Simulation summary

formula & symmetry & case & method & remark & result \\
\hline
InRuZr₆ & R3̄ & - & HSE & - & electronic density of states near the Fermi level (within about 0.2 eV) 0.821 states/eV per atom \\
InGeTe₃ & R3̄ & - & r2SCAN+D3(BJ) & - & effective mass of electrons 0.11 m_0 \\
SnPt₂Sr₅ & Fmmm & point defect Ag_Pt, 1 in 8 & HSE & - & substitution energy E_sub 1.61 eV \\
CaTaGe & P4/nmm & - & AM05 & doubtful: it includes the strain energy of another functional's geometry & formation energy from the elements -0.44 eV per atom \\
Bi₂La₃Se & P3̄m1 & - & GGA-PBEsol & - & C33 81.52 GPa; C44 51.03 GPa; VRH Poisson's ratio 0.274; longitudinal sound velocity v_l (polycrystalline) 3.611 km s⁻¹; transverse sound velocity v_t of the polycrystalline aggregate 2.015 km s⁻¹; Θ_D (elastic) 209.4 K \\
Cu₄LaCa₂Si₄ & C2/m & - & HSE & - & electronic density of states near the Fermi level (within about 0.4 eV) 0.352 states/eV per atom \\
Ru₈Cu₂Ni₃CoPt₂ & I4mm & - & GGA-PBEsol & - & electronic density of states near the Fermi level (within about 0.4 eV) 1.290 states/eV per atom; DOS spin polarization near E_F -5.40 %; largest atomic spin magnetic moment 1.184 Bohr magnetons; excess enthalpy over a mechanical mixture of P4mm PtNi₂CuRu₄ and P4mm PtCo₂CuRu₄ 3.956 meV per atom \\
InPtMg₂Sr (100) surface & I4mm & 13.1 Å film & WC & - & workfunction 3.34 eV \\
In₇GeN₆As₂ & P1 & close pair & r2SCAN+D3(BJ) & - & electronic density of states near the Fermi level (within about 0.4 eV) 0.081 states/eV per atom \\
AgPt₂ & P3 & point defect Au_Pt (site 1 of 4), 1 in 24 & HSE & - & electronic density of states near the Fermi level (within about 0.4 eV) 0.555 states/eV per atom \\
MoCr4 & I4/m & (101) surface, 10.6 Å film & r²SCAN & - & surface energy 3.59 J/m2 \\
SrRuO3 & P63/mmc & - & LDA & doubtful: it includes the strain energy of another functional's geometry & formation energy from the elements -2.27 eV per atom \\
K2NaScF6 & I4/m & (100) surface, 8.9 Å film & HSE & - & calculated band gap 6.78 eV \\
CuY₂Te & P2₁/m & point defect Co_Cu, 1 in 8 & r²SCAN & - & unit-cell edge length a 4.092 angstrom; cell parameter along the b axis 4.371 angstrom; c 11.59 angstrom; mean distance between the dopant and its 9 nearest neighbours 2.833 angstrom; lattice volume change on a per-atom basis -0.150 % \\
Mn₂La₃N₅ (100) surface & Immm & 5.4 Å film & GGA-PBEsol & not the ground state & electronic density of states near the Fermi level (within about 0.2 eV) 0.438 states/eV per atom; DOS spin polarization near E_F 21.00 %; largest atomic spin magnetic moment 2.041 Bohr magnetons \\
Sr2RhAuN & P4/mmm & - & LDA & - & electronic density of states near the Fermi level (within about 0.4 eV) 0.381 states/eV per atom \\
GaNiFe₂ (110) surface & F4̄3m & 6.0 Å film & r²SCAN & - & surface energy 1.96 J/m2 \\
Ga₂Ca₃Ge₂ (010) surface & Immm & 4.4 Å film & MACE-MPA-0 (machine-learned potential) & - & surface energy 0.72 J/m2 \\
InPd₇ (100) surface & I4/mmm & 7.8 Å film & GGA-PBEsol & - & electronic density of states near the Fermi level (within about 0.2 eV) 1.309 states/eV per atom \\
Ta2VFe & P4/mmm & Zn substituting for Fe, 1 in 8 & GGA-PBEsol & doubtful & net spin magnetic moment per cell 0.992 Bohr magnetons \\
BaUSi2O8 & Cmcm & neutral O interstitial, 24-atom cell & GGA-PBEsol & - & calculated width of the largest electronic gap close to E_F 1.719 eV; calculated E_gap (HOMO-LUMO) 0.191 eV \\
LuAgTe2 & P-3m1 & I substituting for Te, 1 in 18 & mBEEF & doubtful: it includes the strain energy of another functional's geometry & substitution energy E_sub 0.61 eV \\
Nb₃Ti₃Zr (010) surface & P2₁/m & 11.8 Å film & GGA-PBEsol & - & workfunction 4.49 eV \\
6H-FeBaO₃ & - & - & optB88-vdW & doubtful: it includes the strain energy of another functional's geometry & formation energy from the elements -2.31 eV per atom \\